## LaIn₂SnTe₄ (P2/m)
r²SCAN+rVV10 results
volume: 33.3 Å³/atom

## KPO3NH3 (P21/c)
r2SCAN meta-GGA results
valence-band separation Ev1 − Ev2: 0.00 eV

## LaAu₁₀Al₂ (Fmmm)
r2SCAN meta-GGA results
plasma frequency ωp: 4.52 eV
√⟨v_F²⟩: 6.41 ×10⁵ m/s
bulk resistivity × electron mean free path: 16.9 ×10⁻¹⁶ Ω m²
ħω_p,min: 3.85 eV
maximum plasma frequency: 4.84 eV
product of resistivity and electron mean free path along the most favourable axis: 15.3 ×10⁻¹⁶ Ω m²

## Pd₃Au₂Bi (P3̄m1)
r2SCAN meta-GGA results
average Bader charge of Pd: -0.09 e
average Bader charge of Au: -0.21 e
average Bader charge of Bi: 0.69 e

## W2As3 (P21/m)
r2SCAN meta-GGA results
number of electrons in occupied 5d states per W atom: 5.1
DOS-weighted average of E − EF over occupied W 5d states: -2.88 eV
number of electrons in occupied 4s states per As atom: 1.6
DOS-weighted average of E − EF over occupied As 4s states: -11.16 eV
number of electrons in occupied 4p states per As atom: 3.4
DOS-weighted average of E − EF over occupied As 4p states: -3.64 eV

## PtAu5 (Cmmm)
r2SCAN meta-GGA results
real part of the dielectric function at 633 nm: -8.8
imaginary part of the relative permittivity at 633 nm: 15

## Pd₂InGa (P4/mmm)
r2SCAN meta-GGA results
number of electrons in occupied 4s states per Ga atom: 1.0
DOS-weighted average of E − EF over occupied Ga 4s states: -7.69 eV
number of electrons in occupied 4p states per Ga atom: 2.1
DOS-weighted average of E − EF over occupied Ga 4p states: -4.21 eV

## V₄GeC₂Sb (P6̄m2)
r2SCAN meta-GGA results
reflectivity at 450 nm: 48 %
reflectivity at 550 nm: 52 %
reflectivity at 633 nm: 54 %
reflectivity at 650 nm: 54 %

## Ra₂UZrO₆ (Fm3̄m)
r²SCAN+U shifted to the HSE06 gap results
long-wavelength refractive index: 2.09
ε∞: 4.37
index of refraction n for 589 nm light: 2.19
energy at which direct absorption first reaches 1 per micrometre: 2.33 eV
calculated energy difference ΔE (absorption onset minus band gap): 0.01 eV
energy at which direct absorption first reaches 10 per micrometre: 5.49 eV

## Y₃RhAg₂In₃ (P6̄2m)
r2SCAN meta-GGA results
ε″ (interband, 0.5 eV): 40
ε″ (interband, 0.75 eV): 49
ε″ (interband, 1 eV): 26
ε″ (interband, 1.25 eV): 16
ε″ (interband, 1.5 eV): 13
ε″ (interband, 2 eV): 22

## ScNi₄Si (Cmmm)
r2SCAN meta-GGA results
mean Sc Bader volume: 10.6 Å³
mean Ni Bader volume: 12.9 Å³
mean Si Bader volume: 12.8 Å³

## YCu₂Si₂ (P4/nmm)
r2SCAN meta-GGA results
average interband contribution to Im(ε) in the 800–2500 nm range: 26